First-principles data

compound; case; functional; Hf-N Wiberg bond order (bond to the leaving group); intrinsic atomic orbital charge on the central Hf [e]; intrinsic atomic orbital charge on the leaving N [e]
second intermediate in the aqueous cleavage of the Hf-N bond of Hf(NH2)3-NHHf(NH2)3 (a cluster model of a nitrogen-rich nitride of Hf) by F⁻; "3 further explicit waters, etchant at 1 mol/L, a path on which the metal first binds the new group; at this point: with the bond whole and a new group other than water on the metal"; ωB97M-V/SMD//B3LYP-D4; 0.36; 1.49; -0.96
the second transition state in the aqueous cleavage of the Hf-N bond of Hf(NH2)3-NHHf(NH2)3 (a cluster model of a nitrogen-rich nitride of Hf) by H2O2 (keeping its O-O bond); "3 further explicit waters, etchant at 1 mol/L, a path on which the metal first binds the new group; at this point: H transfer"; ωB97M-V/SMD//B3LYP-D4; 0.41; 1.48; -0.94